GaN, hydrogen–nitrogen complex (H_i–N_i), charge +1, C1 symmetry, local vibrational mode: the 7th highest of 7, in a phonon gap by r2SCAN (remark: its lab check passed, but had no case like this) -> harmonic frequency shift on replacing the defect's hydrogen with deuterium -6.7 1/cm, ν(H)/ν(D) (harmonic, H → D at the defect) 1.017, isotopic shift in harmonic frequency on replacing the defect's ¹⁴N with ¹⁵N -7.2 1/cm
4H-SiC in P63mc, silicon-on-carbon antisite defect (Si_C), 4H polytype, charge 0, C3v symmetry, local vibrational mode: the highest of 2, mainly a stretch of Si-Si, in a phonon gap by r2SCAN (remark: its lab check passed, but had no case like this) -> harmonic vibrational frequency shift on substituting ³⁰Si for the defect's ²⁸Si -10.1 1/cm, isotope shift of the harmonic wavenumber (³⁰Si in place of ²⁸Si at a Si 2.15 Å from the defect's Si) -7.1 cm-1
alpha-Al2O3, carbon–fluorine complex (C_Al–F_O), charge +2, C1 symmetry, local vibrational mode: the highest of 3 by r2SCAN (remark: its lab check passed, but had no case like this) -> ¹²C→¹³C isotope shift of the harmonic frequency for the defect's C atom -41.4 1/cm
β-Si3N4 in P63/m, C on Si's site next to a vacancy of N, charge +3, Cs symmetry, local vibrational mode: the highest of 2, mainly a stretch of N-C by r2SCAN -> ¹²C→¹³C isotope shift of the harmonic frequency for the defect's C atom -31.1 1/cm, harmonic ¹⁴N → ¹⁵N isotope shift for an N atom 1.38 Å from the defect C atom -9.1 1/cm
ZnGaInO4 in P2/m, silicon–vacancy complex (Si_Ga–v_In), Ga and Zn ordered in rows, charge -2, C1 symmetry, local vibrational mode: the 3rd highest of 4 by r2SCAN (remark: its lab check passed, but had no case like this) -> harmonic vibrational frequency shift on substituting ³⁰Si for the defect's ²⁸Si -10.1 1/cm, harmonic isotopic shift on replacing ¹⁶O with ¹⁸O at a site 1.66 Å from the defect's Si -15.9 1/cm
α-quartz SiO2, carbon–carbon complex (C_O–C_Si), charge +2, C1 symmetry, local vibrational mode: the highest of 4 by r2SCAN (remark: its lab check passed, but had no case like this) -> harmonic isotopic shift Δν of the doubly labelled ¹³C₂ defect relative to the ¹²C₂ defect -41.8 1/cm
beta-Ga2O3 in C2/m, nitrogen at an interstitial site (N_i), charge +2, C1 symmetry, local vibrational mode: the highest of 2, mainly a stretch of O-N by r2SCAN (remark: its lab check passed, but had no case like this) -> isotopic shift in harmonic frequency on replacing the defect's ¹⁴N with ¹⁵N -25.2 1/cm, harmonic isotopic shift on replacing ¹⁶O with ¹⁸O at a site 1.30 Å from the defect's N -25.9 1/cm
Si, hydrogen–oxygen complex (H_i–O_i), charge +1, Cs symmetry, local vibrational mode: the 2nd highest of 4, shared by the defect's O and H by r2SCAN -> harmonic ¹⁶O → ¹⁸O isotope shift for the defect O atom -8.6 1/cm
ordered Hf0.5Zr0.5O2 in Pc, tantalum–oxygen complex (Ta_Hf–O_i), polar orthorhombic phase, Hf and Zr in alternate (001) planes, charge +1, at a 3-fold site of O, C1 symmetry, local vibrational mode: the only one, mainly a stretch of O-O by r2SCAN (remark: its lab check passed, but had no case like this) -> harmonic ¹⁶O → ¹⁸O isotope shift for the defect O atom -21.9 1/cm, isotopic shift in harmonic frequency on substituting ¹⁸O for ¹⁶O at a site 1.44 Å from the defect's O -29.6 1/cm
InP, nitrogen–oxygen complex (N_P–O_P), charge 0, Cs symmetry, local vibrational mode: the 3rd highest of 6, mainly a stretch of In-N by r2SCAN -> harmonic ¹⁶O → ¹⁸O isotope shift for the defect O atom -0.2 1/cm, isotopic shift in harmonic frequency on replacing the defect's ¹⁴N with ¹⁵N -12.5 1/cm
wurtzite ZnO in P63mc, interstitial N, charge +1, Cs symmetry, local vibrational mode: the 2nd highest of 2, mostly of atoms other than the defect's N, in a phonon gap by r2SCAN (remark: its lab check passed, but had no case like this) -> harmonic isotopic shift on replacing ¹⁶O with ¹⁸O at a site 1.26 Å from the defect's N -15.7 1/cm
monoclinic HfO2 in P21/c, oxygen–oxygen complex (O_i–O_i), charge +1, at a 3-fold site of O, C1 symmetry, local vibrational mode: the 2nd highest of 2 by r2SCAN (remark: its lab check passed, but had no case like this) -> harmonic isotopic frequency shift on replacing ¹⁶O with ¹⁸O at both O sites of the defect -24.2 1/cm
baddeleyite (ZrO2), hydrogen–oxygen complex (H_i–O_i), charge +1, at a 3-fold site of O, C1 symmetry, local vibrational mode: the 2nd highest of 3, shared by the defect's O and H by r2SCAN (remark: its lab check passed, but had no case like this) -> harmonic frequency shift on replacing the defect's hydrogen with deuterium -0.9 1/cm, ν(H)/ν(D) (harmonic, H → D at the defect) 1.001, harmonic ¹⁶O → ¹⁸O isotope shift for the defect O atom -26.1 1/cm, isotopic shift in harmonic frequency on substituting ¹⁸O for ¹⁶O at a site 1.48 Å from the defect's O -25.8 1/cm
bixbyite In2O3 in Ia-3, N on O's site next to a vacancy of In, charge +4, C1 symmetry, local vibrational mode: the highest of 6 found about its light atoms by r2SCAN (remark: its lab check passed, but had no case like this; further local modes may be missing) -> isotopic shift in harmonic frequency on replacing the defect's ¹⁴N with ¹⁵N -35.6 1/cm
MgO in Fm-3m, B on Mg's site next to Ti on Mg's site, charge +2, C1 but nearly Cs symmetry, local vibrational mode: the 2nd highest of 4 by r2SCAN (remark: its lab check passed, but had no case like this) -> isotopic shift Δν in the harmonic approximation (¹⁰B relative to ¹¹B at the B atom of the defect) 41.6 1/cm, harmonic isotopic shift on replacing ¹⁶O with ¹⁸O at a site 1.41 Å from the defect's B -8.5 1/cm
zinc-blende Si0.5Ge0.5 in F-43m, boron at an interstitial site (B_i), an ordered alloy, charge -1, Cs symmetry, local vibrational mode: the 5th highest of 5 found about its light atoms, in a phonon gap by r2SCAN (remark: its lab check passed, but had no case like this; the defect has a further local mode, which wasn't calculated; may depend on the cell's size and k-points) -> isotopic shift Δν in the harmonic approximation (¹⁰B relative to ¹¹B at the B atom of the defect) 1.5 1/cm, Δω_harm (²⁸Si→³⁰Si, one Si at 2.06 Å from defect B) -3.3 1/cm